When an As dangling bond (backed by one Al, one Ga and one In) with added O near the interface of Al2O3 on As-terminated In0.5Ga0.5As(001) (0.8 Å into the In0.5Ga0.5As from interface 2, the lower As-terminated (001) face of In0.5Ga0.5As against Al2O3) is calculated with HISS (remark: one site in one model; shallow levels aren't counted; a lower structure may be missing; the passivant also bonds to other atoms), the charge state with minimum formation energy at the In$_{0.5}$Ga$_{0.5}$As VBM is 1 e and the charge state with the lowest formation energy for E$_{F}$ at the CBM of In$_{0.5}$Ga$_{0.5}$As is -1 e. When an As vacancy near the pseudomorphic In$_{0.5}$Ga$_{0.5}$As/InP(001) interface (3.7 angstroms inside the In$_{0.5}$Ga$_{0.5}$As from interface 1, at a site with 2 Ga and 2 In bonds) is calculated with TASK (remark: one site in one model; shallow levels aren't counted), the charge state with minimum formation energy at the In$_{0.5}$Ga$_{0.5}$As VBM is 1 e and the charge state with the lowest formation energy for E$_{F}$ at the CBM of In$_{0.5}$Ga$_{0.5}$As is -1 e.